Computed values

Task: estimate the ωB97M-V/SMD//B3LYP-D4 result for the intermediate in the aqueous cleavage of the Ge-Si bond of GeH2-Si on an edge of a ten-atom cage cut from silicon and capped with H, as on a (100) face, with Si elsewhere (a cluster model of SiGe) by OH⁻ (3 further explicit waters, etchant at 1 mol/L, direct path with no adduct; at this point: with the bond broken and a new group on the center).
Answer: Ge-Si Wiberg bond order (bond to the leaving group) 0.33, intrinsic atomic orbital charge on the central Ge 0.55 e, intrinsic atomic orbital charge on the leaving Si -0.30 e and Ge-O Wiberg bond order (new bond) 0.55

Q: What does ωB97M-V/SMD//B3LYP-D4 give for the third transition state in the aqueous oxidation of the Ge-Si bond of Ge(OH)2-Si on an edge of a ten-atom cage cut from silicon and capped with H, as on a (100) face, with Si elsewhere (a cluster model of SiGe) by H2O2 (3 further explicit waters, etchant at 1 mol/L, multistep oxidation; at this point: Ge-O forms, O-O breaks and 2 H transfers)?
A: The Ge-Si Wiberg bond order (bond to the leaving group) is 0.28, the intrinsic atomic orbital charge on the central Ge is 0.61 e, the intrinsic atomic orbital charge on the leaving Si is 0.58 e and the Ge-O Wiberg bond order (forming bond) is 0.18.

Q: What does ωB97M-V/SMD//B3LYP-D4 give for the first intermediate in the aqueous oxidation of the Ge-Si bond of GeH(SiH3)(OH)-SiH3 (a cluster model of SiGe) by H2O2 with HCl (3 further explicit waters, etchant at 1 mol/L, its parts already together, multistep oxidation; at this point: with the bond whole)?
A: The Ge-Si Wiberg bond order (bond to the leaving group) is 0.91, the intrinsic atomic orbital charge on the central Ge is 0.34 e and the intrinsic atomic orbital charge on the leaving Si is 0.64 e.

Q: What does ωB97M-V/SMD//B3LYP-D4 give for the transition state in the aqueous cleavage of the Ge-Si bond of GeH(SiH3)(OH)-SiH3 (a cluster model of SiGe) by HF2⁻ with NH4⁺ (3 further explicit waters, etchant at 1 mol/L, its parts already together, direct path with no adduct; at this point: Ge-F forms, Ge-Si breaks and 2 H transfers)?
A: The Ge-Si Wiberg bond order (bond to the leaving group) is 0.07, the intrinsic atomic orbital charge on the central Ge is 1.02 e, the intrinsic atomic orbital charge on the leaving Si is -0.11 e and the Ge-F Wiberg bond order (forming bond) is 0.52.